Calculated properties

In experiments on Ca2SnO4 (Pbam), the band gap is 5.05 eV. With HSE06, we obtain for orthorhombic Ca₂SnO₄ (#61) a calculated minimum direct energy gap of 4.79 eV.
With HSE06, we obtain for La3CBr6 (P-1) a calculated minimum direct energy gap of 1.17 eV.